[HSE06] hydrogen interstitial near the heterointerface of an amorphous Hf0.5Zr0.5O2 film on amorphous SiO2, d = 4.5 Å from interface 1 into a-Hf0.5Zr0.5O2, bonding: 1 O (q = +2), 1 Hf + 1 Zr (q = -2) (remark: one site in one model; the glass itself may hold the carrier; this method missed its lab check; includes rebonding): vertical trap level E_T − E_V(a-Hf0.5Zr0.5O2) for charge +2 → +1 = 1.83 eV, Franck-Condon shift in the final state of the +2 → +1 charge transition = 1.58 eV, mass-weighted distortion ΔQ (+2/+1) = 6.3 amu^½ Å